DFT results

[DFT-LDA] Ba4Si2Te5S3 (P1) (remark: doubtful: it includes the strain energy of another functional's geometry): enthalpy of mixing ΔH_mix from the Ama2 end members Ba2SiS4 and Ba2SiTe4 = -16.64 meV per atom
[r2SCAN meta-GGA] Ta4TiC5 (Immm), (001) slab, film thickness 7.8 Å: density of states N(E) averaged over approximately EF ± 0.2 eV = 0.313 states/eV per atom
[r2SCAN-L] NbVP (P31m), Mo dopant on a vanadium site (Mo_V), 1 in every 9 substituted: density of states N(E) averaged over approximately EF ± 0.4 eV = 0.576 states/eV per atom
[DFT (PBEsol)] Ca2ZrSnS6 (P21/c): calculated energy band gap = 0.71 eV
[SevenNet-0 (machine-learned potential)] CoCuAl2 (Fm-3m): longitudinal sound velocity vl (polycrystalline) = 5.471 km s⁻¹, speed of sound (shear waves, polycrystal) = 1.938 km s⁻¹, θD^el = 284.7 K
[PET-MAD-S 1.6 (machine-learned potential)] Cu2ZnSnS4 (I-42m), Cd substituting for Cu, 1 in 10: energy of substitution = -0.05 eV
[DFT-LDA] PbCO2Cl (C2/m), (110) slab, film thickness 16.6 Å: conduction band minimum below the vacuum level = 3.81 eV
[DSH] monoclinic AlNbO4 (C2/m), P substituting for O (site 1 of 4), 1 in 32: calculated largest energy gap near the Fermi level = 3.069 eV, calculated energy separation between the highest filled and lowest empty states = 3.069 eV, total magnetic moment per cell = 1 Bohr magnetons, largest single-site spin moment (m_max) = 0.360 Bohr magnetons